First-principles data

formula  case  theory  remark  initial-state part of the N 1s shift (relative to N bonded to 2 C and Zr in gaseous ZrCp(NMe2)3, a mean over 3 such atoms, after adding the adsorbate-free surface's work function) [eV]
(2×2) phase of fcc-site O on Ir(111) at 1/4 ML coverage  N atom (bonded to 2 C and Zr; N-C 1.45 Å, N-Zr 2.11 Å) of intact adsorbed ZrCp(NMe2)3, surface concentration Γ = 0.98 nm⁻²  r²SCAN ΔSCF on r²SCAN+rVV10 geometries  not checked against measurements  1.56